Computed values

crystal	symmetry	case	functional	remark	result
baddeleyite-type HfO2	-	Au interstitial, charge +2, spin 1/2, about Ci symmetry, nucleus: O with 3 Hf at 2.03 to 2.14 Å, 4.75 Å from the atom with the most spin, mean of 2 alike	HSE	this charge is never the stable one	isotropic hyperfine parameter a for ¹⁷O -2.52 MHz; A_dip(¹⁷O) (A∥ = A_iso + 2A_dip) -1.18 MHz; nuclear quadrupole coupling constant of ¹⁷O 0.72 MHz; asymmetry of the EFG tensor 0.86; Voronoi atomic spin population ρ 0.007 electrons; spin-up minus spin-down p occupation in the atom's PAW sphere 0.005 electrons
α-Al2O3	-	H interstitial next to N at the O position, charge +1, spin 1/2, about C1 symmetry, nucleus: O with 4 Al at 1.86 to 1.99 Å, 2.74 Å from the atom with the most spin	r²SCAN on HSE06 geometries	in a test radical the isotropic part was over 25% off the all-electron value	isotropic hyperfine parameter a for ¹⁷O -8.30 MHz; A_dip(¹⁷O) (A∥ = A_iso + 2A_dip) -8.65 MHz
α-quartz SiO2	P3221, No. 154	N at the O position next to As at the Si position, charge -1, spin 1/2, about C1 symmetry, nucleus: O with 1 Si at 1.60 Å and 1 As at 1.95 Å, 1.95 Å from the atom with the most spin	DD-PBE0 on HSE06 geometries	this charge is never the stable one	isotropic hyperfine parameter a for ¹⁷O -119 MHz; A_dip(¹⁷O) (A∥ = A_iso + 2A_dip) -41.0 MHz; Voronoi atomic spin population ρ 0.236 electrons
HfZrO4	Pc	vacancy of O next to a vacancy of O, polar orthorhombic phase, Hf and Zr in alternate (001) planes, charge -1, spin 1/2, on the O site with 2 Hf and 2 Zr at a mean 2.19 Å and the O site with 2 Hf and 2 Zr at a mean 2.19 Å, about C1 symmetry, nucleus: O with 2 Hf at 2.04 to 2.13 Å and 1 Zr at 2.16 Å, 3.22 Å from the atom with the most spin	r²SCAN on HSE06 geometries	this charge is never the stable one; in a test radical the isotropic part was over 25% off the all-electron value	isotropic hyperfine parameter a for ¹⁷O -8.79 MHz; A_dip(¹⁷O) (A∥ = A_iso + 2A_dip) -1.97 MHz
InGaZnO4	P2/m, No. 10	N interstitial, Ga and Zn ordered in rows, charge +1, spin 1, about Cs symmetry, nucleus: O with 1 N at 1.24 Å, 1 Ga at 2.11 Å and 1 In at 2.31 Å, 1.24 Å from the atom with the most spin	r²SCAN on HSE06 geometries	this charge is never the stable one; in a test radical the isotropic part was over 25% off the all-electron value	isotropic hyperfine parameter a for ¹⁷O -36.1 MHz; A_dip(¹⁷O) (A∥ = A_iso + 2A_dip) 24.9 MHz
rutile TiO2	P42/mnm, No. 136	H interstitial next to the H interstitial, charge 0, spin 1, about C1 symmetry, nucleus: O with 3 Ti at 1.87 to 2.02 Å, 2.02 Å from the atom with the most spin, mean of 2 alike	HSE	-	isotropic hyperfine parameter a for ¹⁷O 3.02 MHz; A_dip(¹⁷O) (A∥ = A_iso + 2A_dip) -1.44 MHz; Voronoi atomic spin population ρ 0.015 electrons; spin-up minus spin-down s occupation in the atom's PAW sphere -0.001 electrons; spin-up minus spin-down p occupation in the atom's PAW sphere -0.007 electrons
monoclinic Ga2O3	-	O vacancy next to Mg at the Ga position, charge 0, spin 1/2, on the O site with 3 Ga at a mean 1.91 Å and the Ga site with 6 O at a mean 2.00 Å, about C1 symmetry, nucleus: O with 3 Ga at 1.84 to 1.95 Å, 1.85 Å from the atom with the most spin	HSE	this charge is never the stable one	isotropic hyperfine parameter a for ¹⁷O -50.9 MHz; A_dip(¹⁷O) (A∥ = A_iso + 2A_dip) -10.5 MHz; nuclear quadrupole coupling constant of ¹⁷O 6.70 MHz; asymmetry of the EFG tensor 0.13; Voronoi atomic spin population ρ 0.064 electrons; spin-up minus spin-down s occupation in the atom's PAW sphere 0.006 electrons
tetragonal SrTiO3	I4/mcm	Mg on Ti's site, charge -1, spin 1/2, about C1 symmetry, nucleus: O with 2 Ti at 1.98 to 2.11 Å and 3 Sr at 2.68 to 2.79 Å, 2.38 Å from the atom with the most spin	r²SCAN on HSE06 geometries	this charge is never the stable one; some of the distortion may be the host's own; in a test radical the isotropic part was over 25% off the all-electron value	isotropic hyperfine parameter a for ¹⁷O -60.0 MHz; A_dip(¹⁷O) (A∥ = A_iso + 2A_dip) -62.7 MHz
Si2N2O	Cmc21, No. 36	O-on-N antisite defect, charge 0, spin 1/2, about C1 symmetry, nucleus: O with 2 Si at 1.62 to 1.63 Å, 1.62 Å from the atom with the most spin	DD-PBE0 on HSE06 geometries	this charge is never the stable one	isotropic hyperfine parameter a for ¹⁷O -38.0 MHz; A_dip(¹⁷O) (A∥ = A_iso + 2A_dip) -14.5 MHz; nuclear quadrupole coupling constant of ¹⁷O -4.46 MHz; Voronoi atomic spin population ρ 0.086 electrons
ZnO	-	Zn vacancy next to Cu at the Zn position, charge +1, spin 2, about C1 symmetry, nucleus: O with 1 Cu at 1.90 Å and 3 Zn at 2.01 to 2.03 Å, 1.9 Å from the atom with the most spin, mean of 2 alike	DD-PBE0 on HSE06 geometries	the ground state is unsure; sensitive to the k-mesh	isotropic hyperfine parameter a for ¹⁷O -12.5 MHz; A_dip(¹⁷O) (A∥ = A_iso + 2A_dip) -8.76 MHz; nuclear quadrupole coupling constant of ¹⁷O -4.21 MHz; Voronoi atomic spin population ρ 0.220 electrons
m-ZrO2	-	Al at the Zr position, charge +1, spin 1, about C1 symmetry, nucleus: O with 1 Al at 2.00 Å and 3 Zr at 2.13 to 2.36 Å, 2.89 Å from the atom with the most spin	HSE	a lower, rearranged state exists	isotropic hyperfine parameter a for ¹⁷O -3.24 MHz; A_dip(¹⁷O) (A∥ = A_iso + 2A_dip) -3.10 MHz; nuclear quadrupole coupling constant of ¹⁷O -1.34 MHz; asymmetry of the EFG tensor 0.81; Voronoi atomic spin population ρ 0.043 electrons; spin-up minus spin-down s occupation in the atom's PAW sphere 0.001 electrons
bixbyite In2O3	Ia-3, No. 206	Cr at the In position, charge 0, spin 3/2, on the In site with 6 O at a mean 2.18 Å, about S6 symmetry, nucleus: O with 1 Cr at 2.05 Å and 3 In at 2.16 to 2.23 Å, 2.05 Å from the atom with the most spin, mean of 6 alike	r²SCAN on HSE06 geometries	in a test radical the isotropic part was over 25% off the all-electron value	isotropic hyperfine parameter a for ¹⁷O 0.56 MHz; A_dip(¹⁷O) (A∥ = A_iso + 2A_dip) 1.01 MHz